Computed values

a shorted capacitor of tetragonal (P4mm) BaTiO3 (001) on SrO-ended SrRuO3(001) and under SrO-ended SrVO3(001), 17 cation planes thick, ending in TiO2, cubic perovskite SrRuO3 and cubic perovskite SrVO3 strained to fit the film, abrupt single-domain model, polarized away from the top interface by r2SCAN+rVV10 (remark: not checked against measurements) → out-of-plane strain εzz in the middle of the film (vs. bulk at the same in-plane lattice constants) -0.4 %, mean bulk cation–anion polar displacement along the out-of-plane direction 0.14 Å
ferroelectric t-KNbO3(001) (P4mm) between (001)-oriented iron plates with no voltage across them, 17 cation planes thick, ending in NbO2, bcc Fe strained to fit the film, abrupt single-domain model by r2SCAN+rVV10 (remark: not checked against measurements) → out-of-plane strain εzz in the middle of the film (vs. bulk at the same in-plane lattice constants) -1.2 %, mean bulk cation–anion polar displacement along the out-of-plane direction 0.14 Å
hexagonal wurtzite ZnO(0001) slab between the Zr-terminated (111) surfaces of two ZrN electrodes shorted together, 8 cation planes thick, rock-salt ZrN strained to fit the film, single domain by r2SCAN+rVV10 (remark: not checked against measurements; an interface reacted) → out-of-plane strain εzz in the middle of the film (vs. bulk at the same in-plane lattice constants) -0.1 %
Ir(001) top electrode / P4mm PbTiO3(001) / SrO-terminated SrRuO3(001) bottom electrode stack under short-circuit conditions, 17 cation planes thick, ending in TiO2, cubic perovskite SrRuO3 and fcc Ir strained to fit the film, abrupt single-domain model, polarized away from the top interface, reached by spontaneous reversal from the opposite polarity by r2SCAN+rVV10 (remark: not checked against measurements) → out-of-plane strain εzz in the middle of the film (vs. bulk at the same in-plane lattice constants) -1.9 %, mean bulk cation–anion polar displacement along the out-of-plane direction 0.41 Å